compound; symmetry; case; theory; remark; result
monoclinic HfO2(001) hydroxylated to 7.6 bridged OH groups/nm²; -; "surface O atom (bonded to 2 Hf, and to Hf of the adsorbate; 0.6 Å below the adsorbate-free surface's top heavy atom; one of 2 alike) beside the adsorbed product of the step O-H* + Hf(NMe2)4 → O-Hf(NMe2)3* + HNMe2, θ = 0.95 nm⁻²"; r2SCAN on r2SCAN+rVV10 geometries; the product may have lower forms; "Bader charge of O (ground state) -1.32 e; Bader charge of O (with the core hole, counting its charge) -0.80 e; range of the initial-state O 1s shifts over the like atoms (highest less lowest) 0.29 eV"
rutile TiO2 with 2 Al for Ti and 1 O vacancy in 16 formula units; -; lowest arrangement found, (001) film at +1% biaxial strain, space group Cm, the ideal rutile cell's axes a ≤ b; PBEsol on r2SCAN+rVV10 geometries; "not checked against measurements; the rutile cell can't hold a distortion that may lower it"; "mean Born effective charge of O along a -2.69 e; mean Born effective charge of O along b -2.69 e; mean Born effective charge of O along c -3.44 e"
a-InGaZnO4 obtained at a quenching rate of 3 K ps⁻¹; -; O atom (bonded to 1 In, 2 Ga and 1 Zn at 1.89 to 2.22 Å), pristine, quenched model 2; DFT-r2SCAN; "such values missed their lab check; a learned potential made the glass"; "quadrupole coupling C_Q of ¹⁷O -1.96 MHz; field-gradient asymmetry η 0.46"
InN; P63mc; slip by 1/3[-12-10] on (10-10), between atomic planes 2.01 Å apart, under 3% compressive strain along the plane's normal, counting the work against that constant stress; HSE06 on r2SCAN geometries; "not checked against measurements; the cell has little or no gap"; unstable stacking fault energy (relaxed only along the normal) 1726 mJ/m²
α-cristobalite SiO2(101) surface with 4.9 single silanol groups per nm²; -; "band of the rock of CH3 bonded to N (the 3rd highest in wavenumber of 5 such; 2 modes per cell) at the reacting site after the step O-H* + SiMe2(NMe2)2 → O-SiMe(NMe2)2* + CH4, cell area 1.6 nm²"; rev-vdW-DF2; "not checked against measurements; the product may have lower forms"; infrared intensity (per cell, field normal to the surface) 8.9 km/mol
Si(100)-(2×1), with one F on each dimer atom; -; "etch step (*Ge)2SiF2 + HF(g) → (*Ge)SiF3 + *GeH (HF breaking the Si-Ge back bond; once the site has reacted with 1 F2; Ge in place of three of the site's Si neighbours), 1.18 nm² cell"; r2SCAN+rVV10; -; "zero-point correction to the activation barrier (from the adsorbed state) -0.11 eV; zero-point correction to the transition-state energy (relative to the separated reactants) -0.04 eV; zero-point correction to the adsorption energy before reaction 0.06 eV; zero-point correction to the reaction energy (from the separated reactants to the product) 0.03 eV"
TiSi2; Fddd; freestanding (001) thin film (t = 0.64 nm), short axis a, long axis c, 3 layers of atoms, ordered F adsorption on the top surface only, areal density 5.1 at./nm², temperature 300 K, transport direction [100]; RPBE on rescaled r2SCAN geometries; "not checked against measurements; functionals differ widely on its moments"; "ballistic conductance per width (Fermi level shifted by -0.2 eV) 3.08 G₀/nm; ballistic conductance per width (Fermi level shifted by -0.1 eV) 3.17 G₀/nm; ballistic conductance per width (Fermi level shifted by +0.1 eV) 4.40 G₀/nm; ballistic conductance per width (Fermi level shifted by +0.2 eV) 5.32 G₀/nm"
β-SiC; -; O_C, defect charge +1, spin moment 1 μB, 1×10²⁰ defects per cm³, phonon-electron scattering not included; r2SCAN + T-matrix and Boltzmann transport; "this method missed its lab check on dopants that give free carriers; the defect's scattering is probably a little low; leaves out scattering by the defect's spin or reorientation"; lattice thermal conductivity at 300 K (with only the defect's force-constant change) 253 W/(m K)
gaseous InOF; -; name: fluorooxoindium; binary-encounter-Bethe (BEB) theory on Hartree-Fock orbitals with an ωB97M-V threshold; not checked against measurements; "total electron-impact ionization cross section at 70 eV 6.58 Å²; total electron-impact ionization cross section at 100 eV 6.78 Å²; total electron-impact ionization cross section at 200 eV 5.99 Å²; total electron-impact ionization cross section at 500 eV 3.89 Å²; total electron-impact ionization cross section at 1000 eV 2.47 Å²"
Al/Ce co-doped o-HfO2 (nonpolar Pbcn, 6.25 cation% Al, 3.12 cation% Ce, 1.56% of O sites vacant for charge compensation); -; zero stress, one Hf29Al2CeO63 special quasirandom structure (SQS); DFT-r2SCAN; not checked against measurements; "shortest edge of the pseudocubic cell 4.922 Å; middle edge of the pseudocubic cell 5.195 Å; longest edge of the pseudocubic cell 5.685 Å"
Si30C10O55H30 model of organosilicate glass (SiCOH) with a methyl-to-silicon ratio of 1:3; -; reaction Si-CH3 + H2O → Si-OH + CH4 of one molecule with one Si-CH3 bond, one representative site, d(Si–C) = 1.83 Å, attacked Si bound to 3 O + 1 C, leaving C to 3 H + 1 Si, ∠Si–C–X = 110°, 111°, 111°; r2SCAN+rVV10; the glass is a bond-switching model; "zero-point correction to the energy of the molecule beside the bond before it reacts (relative to the free gas and the empty glass) 0.07 eV; zero-point correction to the transition-state energy (relative to the free gas and the empty glass) -0.02 eV; zero-point correction to the reaction energy (from the free gas and the empty glass, with the by-product removed to the gas) 0.03 eV"
O on Se's site in free-standing monolayer 1T-SnSe2; -; -; DFT-HSE06; "a lower bound, as the guest's own compounds aren't counted; not checked against measurements"; "formation energy when neutral (Sn-rich, with O from O2 gas) -1.70 eV; formation energy when neutral (Se-rich, with O from O2 gas) -1.09 eV"
the reaction Ir(MeCp)(chd)(g) + 9/2 CH3CH2OH(g) → Ir(s) + 9/2 CH3CHO(g) + 6 C2H4(g); -; chd: 1,3-cyclohexadiene; optB88-vdW//rev-vdW-DF2; this method missed its lab check, putting depositions too far uphill; "electronic reaction energy 4.09 eV; reaction free energy with each gas at 1 bar (200 °C) -0.85 eV; reaction free energy with each gas at 1 bar (300 °C) -1.74 eV; reaction free energy with each gas at 1 bar (400 °C) -2.61 eV"
C; Fd-3m; Tl on C's site at the intrinsic stacking fault on (111), charge -1; PBEsol on rescaled r2SCAN geometries (VASP); not checked against measurements; segregation energy (on the site nearest the fault plane, negative if bound) -1.056 eV
amorphous Si3N4 with surface densities of 4.3 NH2 and 4.3 NH per nm²; -; reaction W(CO)6 → WC6O6* (in which the surface's Si-N bond parts), in-plane cell area 1.16 nm², pressure of the gas 10 Pa; transition-state theory on rev-vdW-DF2//r2SCAN+rVV10; "this method missed its lab check on sticking probabilities; its edge-sharing tetrahedra may be unusually reactive; one patch of a glass that a learned potential made; the slab has a lower form"; log10 of the rate constant of the reaction from the adsorbed state in s⁻¹ (250 °C) 0.8
bare TiN(100) slab; -; "reaction [C6H13S]* + Ru(tmm)(CO)3 → [C6H13S]Ru(tmm)(CO)2* + CO (Ru(tmm)(CO)3 = tricarbonyl(trimethylenemethane)ruthenium) at a full inhibitor layer of hexanethiol (bound by HexSH → C6H13S* + ½ H2; 5.6 per nm²), less one molecule per cell,, in-plane cell area 1.78 nm², pressure of the gas 10 Pa"; transition-state theory on r2SCAN+rVV10; "not checked against measurements; a higher saddle may lie on the way; an unconfirmed saddle; its electronic state is in doubt; other bonds change too; with estimated vibrations"; "log10 of the net rate per site in s⁻¹, ignoring competing reactions (150 °C) -31.0; log10 of the net rate per site in s⁻¹, ignoring competing reactions (250 °C) -25.6; log10 of the net rate per site in s⁻¹, ignoring competing reactions (350 °C) -21.8"